DFT results

Crystal	Space group	Case	Theory	Remark	Result
Ga$_2$Mg$_3$Rh	Immm	-	PET-MAD-S 1.6 (machine-learned potential)	doubtful: it relaxed to a cell whose proportions differ from the given one's by over 8%	heat of formation -0.36 eV atom⁻¹
Ag$_2$LaY	Fm$\bar{3}$m	-	r2SCAN+D3(BJ)-ATM	-	electronic density of states near the Fermi level (within about 0.4 eV) 0.836 states/eV per atom
Ca$_2$RaSb$_2$ (11$\bar{2}$0) surface	P$\bar{3}$m1	10.3 Å film	HISS+SOC	doubtful: it includes the strain energy of another functional's geometry	E$_{surf}$ 0.61 J/m2
Br$_2$CdCl$_2$Na$_2$	Cmmm	-	vdW-DF-C09	doubtful	hole conductivity effective mass (directional harmonic mean) 1.072 m_e